Computed values

Crystal & System & Theory & Remark & ¹⁴N NQCC [MHz] \\
\hline
w-aluminum nitride & interstitial N paired with a Si substitutional on Al, charge -1, spin 1/2, about C1 symmetry, nucleus: N with 3 Al at 1.84 to 1.95 Å and 1 Si at 1.85 Å, 1.85 Å from the atom with the most spin & r2SCAN on HSE06 geometries & this charge is never the stable one; the sign means little, as η is near 1 & -1.27 \\